Formula	Symmetry	Functional	Result
In$_{2}$Pt$_{4}$HfSc	P$\bar{6}$m2	r²SCAN	interband part of Im ε(ω) at a photon energy of 0.5 eV 60; interband part of Im ε(ω) at a photon energy of 0.75 eV 24; interband part of Im ε(ω) at a photon energy of 1 eV 14; interband part of Im ε(ω) at a photon energy of 1.25 eV 20; interband part of Im ε(ω) at a photon energy of 1.5 eV 15; interband part of Im ε(ω) at a photon energy of 2 eV 10
C$_{3}$H$_{4}$KN$_{7}$O	P2$_{1}$	r²SCAN+rVV10	G-modulus 11.5 GPa; Young's modulus 29.7 GPa; Poisson's ratio 0.29; theoretical density 1.90 g cm⁻³; K 19.1 GPa; universal anisotropic index 4.1